Calculated properties

- Mg2HfO4 [C2/m, #12]: Boltzmann equation in r2SCAN wave-like tunneling fraction of the lattice thermal conductivity at 300 K from the Boltzmann transport equation with r2SCAN 2.25 %, κL,max/κL,min at 300 K (r2SCAN, BTE) 1.92, lattice thermal conductivity along the least conductive direction at 300 K (BTE, r2SCAN) 8.99 W/(m·K), mean relative spectral width of the phonon modes at 300 K from Boltzmann transport theory at the r²SCAN level 1.93 %, lattice thermal conductivity (κxx + κyy + κzz)/3 at 300 K in r2SCAN 13.5 W/(m·K)
- TiP-type HfAs [P63/mmc]: G0W0@r2SCAN quasiparticle band narrowing at the Fermi energy (G₀W₀ on top of r²SCAN) -2 %, r2SCAN+G0W0 occupied QP bandwidth 7.41 eV, quasiparticle renormalization factor Z at EF from G₀W₀ on top of r²SCAN 0.741
- Ca2MnAs2 [Ibam]: Boltzmann equation in r2SCAN+rVV10 (remark: without scattering by spins) κL,max/κL,min at 300 K (r2SCAN, BTE) 1.75, lattice thermal conductivity along the least conductive direction at 300 K (BTE, r2SCAN) 2.61 W/(m·K), direction-averaged lattice thermal conductivity κL at 300 K from dispersion-corrected r2SCAN 3.57 W/(m·K)
- Nd2BiO2 [I4/mmm, #139], wavelength: 633, thickness: 10: DFT (PBEsol) color coordinate a* 6, CIE 1976 colour parameter b* -14, C* value in CIELAB colour space 15, solar absorptance of a flat surface 52 %, daylight transmittance at a film thickness of 10 nm 84 %, width of the photon-energy interval showing hyperbolic behaviour 1.60 eV
- CuGaTeS [I212121, #24]: r2SCAN meta-GGA net magnetization 0.0 μB per atom
- YMgAu [P-62m, #189]: Eliashberg theory (on r2SCAN's linear response, with PBEsol's spin-orbit correction) Sommerfeld coefficient γ (r2SCAN, SOC-corrected where applicable) 7.04 mJ/(mol K²), superconducting transition temperature from anisotropic Eliashberg theory in r2SCAN, including any correction for spin-orbit coupling 0.3 K, electron-phonon coupling strength 0.41, isotropic Eliashberg Tc (r2SCAN, SOC-corrected where applicable) 0.2 K, clean-limit London penetration depth (r2SCAN, with any spin-orbit correction) 63 nm, r2SCAN superconducting coherence length in the clean limit, including any spin-orbit correction 1613 nm
- Ho2Mg [I4/mmm, #139]: r2SCAN+rVV10, from the optical spectrum conduction-electron plasma energy 2.97 eV
- β-germanium(IV) nitride, temperature: 300: Boltzmann equation in PET-MAD, on a structure that the potential relaxed and DFT didn't MLIP-BTE ⟨κ_lat⟩ at 300 K 55.67 W/(m·K), MLIP-BTE lattice thermal conductivity κL in the best-conducting direction at 300 K 97.90 W/(m·K), LTC in the most thermally resistive direction at 300 K from the phonon Boltzmann equation with MLIP force constants 34.55 W/(m·K), anisotropy factor κ_lat(max)/κ_lat(min) at T = 300 K from the BTE with MLIP force constants 2.83, directionally averaged lattice thermal conductivity κL of the isotopically pure crystal at 300 K from the phonon BTE with an ML potential 64.73 W/(m·K), average fractional linewidth Γ/ω at T = 300 K from the phonon BTE with an ML potential 0.22 %
- SrIr2O6 [P-31m]: r2SCAN+DMFT at 600 K with no U on the anions, paramagnetic, from the conductivity under 0.5 eV (remark: as a metal, which may be false) ħω_p (DMFT, σ(ω) integrated from 0 to 0.5 eV) 2.10 eV
- CaHgSn2P4 [I-4, #82], (1 2 1) slab: r2SCAN+rVV10 surface formation energy 0.7 J/m^2
- Mg2Sn2As3P [C2, #5]: HSE06 hybrid DFT mean atomic volume 27 A^3/atom
- KPbPS4 [Pnma, #62]: BSE on r2SCAN linear dichroism at the P 1s absorption edge 0.26 Mb, BSE core-exciton binding energy of the first P K-edge peak 0.7 eV